First-principles data

formula	space group	method	remark	result
InCrCl6	C2	r²SCAN+U+rVV10	-	shear modulus 11.1 GPa; Young's modulus 28.2 GPa; Poisson ratio 0.26; density 3.24 g/cm³; hydrostatic bulk modulus 17.7 GPa; universal anisotropy index 2.2
La3Pt4Zn7	C2/m	r²SCAN	-	shear modulus 24.1 GPa; Young's modulus 66.9 GPa; Poisson ratio 0.39; density 10.2 g/cm³; hydrostatic bulk modulus 97.1 GPa; universal anisotropy index 0.66
Y8Bi3Te4Se	R-3m	r²SCAN+rVV10	-	permittivity at 633 nm (ε1) 5.3; permittivity at 633 nm (ε2) 5.6
KLiBeH4	P21/m	r²SCAN	-	hole mass (along b) 1.6 m_e; hole mass (at 17° from [10−1]) 3.4 m_e; hole mass (at 6° from [101]) 5.2 m_e
SrCu4SbP2	P4/mmm	r²SCAN	-	electrons per atom (filled shells, P 3p) 4.4; band centre from the Fermi level (filled shells, P 3p) -3.39 eV
Cs3BiF	P21/c	r²SCAN+rVV10	-	formation energy -1.44 eV/atom
Ce2PmSmN4	P2/m	HSE	4f levels left out	calculated band gap 0.00 eV
C10H14MnN8O2	P-1	r²SCAN+rVV10	-	formation energy -0.17 eV/atom
WNi6Rh2	C2/m	r²SCAN	-	electrons per atom (filled shells, W 5d) 4.9; band centre from the Fermi level (filled shells, W 5d) -3.81 eV; electrons per atom (filled shells, Ni 3d) 8.8; band centre from the Fermi level (filled shells, Ni 3d) -2.15 eV; electrons per atom (filled shells, Rh 4d) 8.3; band centre from the Fermi level (filled shells, Rh 4d) -3.34 eV
MnMoO4	I-4	r²SCAN+U+rVV10	-	calculated least direct gap 3.52 eV
U2PH2S	P-3m1	r²SCAN	-	field gradient Vzz (P) -0.72 ×10²¹ V/m²; field gradient's asymmetry (P) 0.00; field gradient Vzz (H) -0.53 ×10²¹ V/m²; field gradient's asymmetry (H) 0.00; quadrupole coupling size (H) 0.037 MHz; highest NQR line (H) 0.028 MHz
ordered InSb0.5P0.5	I-42d	r²SCAN+rVV10	-	electron density of states mass 0.041 m_e; effective density of conduction states at 300 K 2.1e+17 per cm³; distance to the next conduction band 1.01 eV; hole mass 0.37 m_e; hole density of states mass 0.50 m_e; effective density of valence states at 300 K 8.8e+18 per cm³